{"formula": "rhombohedral B₆Co₁₂Sr", "sg": "R3̄m, no. 166", "case": "compare: mixture", "xc": "BEEF-vdW", "formation energy in BEEF-vdW [eV per atom]": -0.219, "spread of the formation energy over BEEF-vdW's ensemble [eV per atom]": 0.052, "spread of the energy above the mixture of its competing phases [meV per atom]": 23, "share of the ensemble in which it lies below the mixture of its competing phases [%]": 54}